First-principles data

rhombohedral LaLiSe2 [R-3m] / DFT-r2SCAN / volume: 26.1 Å³/atom